Within PBEsol, Ta₃TiRh₂ (P4mm, No. 99) (remark: doubtful: the cell is unstable against strain in DFT) is found to have an elastic stiffness c11 of 240.2 GPa, an elastic stiffness c12 of 267.1 GPa, an elastic stiffness c13 of 174.6 GPa, an elastic stiffness c33 of 289.6 GPa and an elastic stiffness c44 of 95.67 GPa.
CoCu (Pm-3m, No. 221) was studied in PET-OMat-S (machine-learned potential), where its elastic stiffness c11 equals 148.0 GPa, its elastic stiffness c12 equals 173.9 GPa and its elastic stiffness c44 equals 138.0 GPa.
Within rVV10, In₂ZrBr₆ (P-3m1, No. 164) is found to have an elastic stiffness c11 of 35.19 GPa, an elastic stiffness c12 of 13.55 GPa, an elastic stiffness c13 of 6.26 GPa, an elastic stiffness c33 of 27.71 GPa and an elastic stiffness c44 of -0.51 GPa.
Within HSE06, MnGa2 (P6/mmm) (remark: doubtful: the cell is unstable against strain in DFT) is found to have an elastic stiffness c11 of 44.31 GPa, an elastic stiffness c12 of 104.4 GPa, an elastic stiffness c13 of 40.38 GPa, an elastic stiffness c33 of 95.23 GPa and an elastic stiffness c44 of 1.71 GPa.
Rb₂LaAgI₆ (P-3m1, No. 164) was studied in PET-MAD-S 1.6 (machine-learned potential) (remark: doubtful: the cell is unstable against strain in DFT), where its elastic stiffness c11 equals 25.64 GPa, its elastic stiffness c12 equals 11.06 GPa, its elastic stiffness c13 equals 8.49 GPa, its elastic stiffness c33 equals 23.23 GPa and its elastic stiffness c44 equals 0.24 GPa.
Within PET-OMat-S (machine-learned potential), TaAu2Al (P63/mmc) is found to have an elastic stiffness c11 of 166.9 GPa, an elastic stiffness c12 of 171.8 GPa, an elastic stiffness c13 of 127.0 GPa, an elastic stiffness c33 of 213.7 GPa and an elastic stiffness c44 of 36.69 GPa.
Within MACE-MPA-0 (machine-learned potential), YAlP₂ (P3m1, No. 156) is found to have an elastic stiffness c11 of 81.16 GPa, an elastic stiffness c12 of 47.78 GPa, an elastic stiffness c13 of 47.76 GPa, an elastic stiffness c33 of 81.93 GPa and an elastic stiffness c44 of -1.87 GPa.
Mg2GeSn (I4/mmm) was studied in PET-MAD-S 1.6 (machine-learned potential), where its elastic stiffness c11 equals 58.32 GPa, its elastic stiffness c12 equals 61.24 GPa, its elastic stiffness c13 equals 26.71 GPa, its elastic stiffness c33 equals 101.9 GPa and its elastic stiffness c44 equals 9.97 GPa.
Zr₂AgAl₂ (P4/mbm, No. 127) was studied in EAM (force field) (remark: doubtful: it relaxed to a cell whose proportions differ from the given one's by over 8%), where its elastic stiffness c11 equals 88.76 GPa, its elastic stiffness c12 equals 94.36 GPa, its elastic stiffness c13 equals 98.28 GPa, its elastic stiffness c33 equals 114.0 GPa and its elastic stiffness c44 equals 40.89 GPa.
Within PBEsol, Pt2CuIn (Fm-3m) (remark: doubtful: the cell is unstable against strain in DFT) is found to have an elastic stiffness c11 of 130.5 GPa, an elastic stiffness c12 of 223.4 GPa and an elastic stiffness c44 of 79.65 GPa.
Ba₃MgO₄ (P6₃/mmc, No. 194) was studied in PET-OMat-S (machine-learned potential) (remark: doubtful: the cell is unstable against strain in DFT), where its elastic stiffness c11 equals -26.44 GPa, its elastic stiffness c12 equals 203.2 GPa, its elastic stiffness c13 equals 30.50 GPa, its elastic stiffness c33 equals 168.6 GPa and its elastic stiffness c44 equals 22.10 GPa.
CsAgC2 (P4/mmm) was studied in PET-OMat-S (machine-learned potential), where its elastic stiffness c11 equals 17.71 GPa, its elastic stiffness c12 equals 10.40 GPa, its elastic stiffness c13 equals 0.51 GPa, its elastic stiffness c33 equals 215.1 GPa and its elastic stiffness c44 equals -0.07 GPa.